DFT results

| formula | functional | d(C_ads–Ir_surf), shortest [Å] | d(H_ads–Ir_surf), shortest [Å] | C–H bond length in the adsorbate [Å] | length of the C–C bond in the adsorbed state [Å] |
|---|---|---|---|---|---|
| CH3CH2CH2CH2 adsorbed on the Ir (211) facet | rev-vdW-DF2 | 2.10 | 1.84 | 1.21 | 1.53 |